CdHg2ZnS4 [R3m] by PBEsol => calculated band gap 0.2 eV